Computed values

C<sub>6</sub>H<sub>18</sub>Cr<sub>2</sub>N<sub>12</sub> in R-3, uniaxially strained by -1.6% along [1-100] by rVV10 (remark: doubtful) -> hole mass (harmonic mean over directions) 7.244 m_e
BaLi4Bi2 in R-3m by r2SCAN+rVV10 -> hole mass (harmonic mean over directions) 0.244 m_e
Al<sub>3</sub>Ga<sub>4</sub>As<sub>7</sub> in R3, under 2 GPa pressure by LAK (remark: doubtful: the result may owe much to the strain of another method's geometry) -> hole mass (harmonic mean over directions) 0.224 m_e
Tl<sub>2</sub>BaSe<sub>2</sub>O<sub>8</sub> in R-3m by SOGGA (remark: doubtful) -> hole mass (harmonic mean over directions) 2.740 m_e
CaC2 in I4/mmm, +1.5% biaxial strain in the (001) plane by AM05 -> hole mass (harmonic mean over directions) 2.212 m_e, energy relative to the unstrained cell 2.239 meV/atom, mean in-plane stress, positive in tension 1.679 GPa
K2TeI2Br2 in Amm2 by DFT-r2SCAN (remark: doubtful) -> hole mass (harmonic mean over directions) 3.162 m_e
SnNa<sub>2</sub>MgSe<sub>4</sub> in I-4 by MGGAC -> hole mass (harmonic mean over directions) 0.757 m_e
ZnNa<sub>2</sub>SiSe<sub>4</sub> in I-4, under 6 GPa pressure by DFT-PBEsol -> hole mass (harmonic mean over directions) 0.413 m_e
Ag2CdSiSTe3 in Cm by MS-PBEl (remark: doubtful) -> hole mass (harmonic mean over directions) 0.515 m_e
Ca<sub>3</sub>PClBr<sub>2</sub> in P4/mmm by HLE16 -> hole mass (harmonic mean over directions) 0.620 m_e
tantalum oxytribromide in Aem2 by rev-vdW-DF2 (remark: doubtful) -> hole mass (harmonic mean over directions) 1.807 m_e
germanium-III, +0.5% equibiaxial strain in (001) by r2SCAN+rVV10 -> hole mass (harmonic mean over directions) 0.317 m_e, energy relative to the unstrained cell 0.559 meV/atom, mean in-plane stress, positive in tension 0.864 GPa [measured: unstrained Ge (Fd-3m): hole mass 0.28 m_e (298 K)]
Al<sub>4</sub>ZnAs<sub>4</sub>S in R3m by MS2 -> hole mass (harmonic mean over directions) 0.361 m_e
I<sub>2</sub>Br in C2, uniaxially strained by -0.5% along [100] by r2SCAN+D3(BJ) (remark: doubtful) -> hole mass (harmonic mean over directions) 0.963 m_e
SnSeO5 in C2/c, at 6 GPa by BEEF-vdW -> hole mass (harmonic mean over directions) 2.857 m_e, median energy of the optical transitions 8.788 eV
PbMg<sub>5</sub>SSe<sub>5</sub> in R3 by DFT-r2SCAN -> hole mass (harmonic mean over directions) 1.384 m_e
silver cyanide in R3m, +0.5% equibiaxial strain in (11-20) by r2SCAN+D3(BJ) (remark: doubtful: it relaxed to a cell whose proportions differ from the given one's by over 8%) -> hole mass (harmonic mean over directions) 1.375 m_e, energy relative to the unstrained cell 0.493 meV/atom, mean in-plane stress, positive in tension 1.084 GPa
CuYP<sub>2</sub>Se<sub>6</sub> in P-31c by DFT-PBEsol -> hole mass (harmonic mean over directions) 1.419 m_e
CsIF<sub>2</sub> in R-3m by DFT-PBEsol -> hole mass (harmonic mean over directions) 1.894 m_e, elastic constant C11 18.52 GPa, elastic constant C12 10.78 GPa, elastic constant C13 10.97 GPa, elastic constant C33 15.56 GPa
ordered CdSe<sub>0.75</sub>Te<sub>0.25</sub> in Cm by DFT-r2SCAN -> hole mass (harmonic mean over directions) 0.260 m_e
C<sub>20</sub>H<sub>14</sub>S<sub>2</sub> in P2<sub>1</sub>/c, under 3 GPa pressure by r2SCAN+D3(BJ) -> hole mass (harmonic mean over directions) 1.440 m_e
aluminum monotelluride in C2/m, in the GaTe lattice by DFT-r2SCAN -> hole mass (harmonic mean over directions) 0.550 m_e
CdPb<sub>2</sub>S<sub>2</sub>Se in C2/m by AM05 -> hole mass (harmonic mean over directions) 0.225 m_e
TlKO in C2/m, uniaxially strained by -1.2% along [010] by DFT-PBEsol -> hole mass (harmonic mean over directions) 1.483 m_e, energy relative to the unstrained cell 0.626 meV/atom, uniaxial stress, positive in tension -0.620 GPa
ordered Rb<sub>0.5</sub>K<sub>0.5</sub>PbP in P3m1, in the RbKPb<sub>2</sub>As<sub>2</sub> lattice by DFT-r2SCAN -> hole mass (harmonic mean over directions) 0.529 m_e
ZnSnCl6 in P3 by DFT-r2SCAN -> hole mass (harmonic mean over directions) 1.939 m_e, energy relative to the R-3 order 12.39 meV/atom
C<sub>14</sub>H<sub>18</sub>Br<sub>2</sub>At<sub>2</sub>N<sub>2</sub> in P-1 by r2SCAN+D4 (remark: doubtful) -> hole mass (harmonic mean over directions) 2.589 m_e
Al<sub>2</sub>Ga<sub>2</sub>NP<sub>3</sub> in Cm, +2% biaxial strain parallel to (100), zero out-of-plane strain by DFT-r2SCAN -> hole mass (harmonic mean over directions) 0.281 m_e, energy relative to the unstrained cell 11.10 meV/atom, mean in-plane stress, positive in tension 4.857 GPa
Cs2Na2NiPdSe4 in Pmm2 by AM05+U -> hole mass (harmonic mean over directions) 0.746 m_e
ordered PbS<sub>0.4</sub>Se<sub>0.2</sub>Te<sub>0.4</sub> in I4mm by DFT-PBEsol -> hole mass (harmonic mean over directions) 0.257 m_e
Mg4CdZnS6 in P2/m, at 2 GPa by TASK -> hole mass (harmonic mean over directions) 0.801 m_e
carbon dioxide in Pbcn, under 1.5 GPa pressure by DFT (LDA) -> hole mass (harmonic mean over directions) 2.181 m_e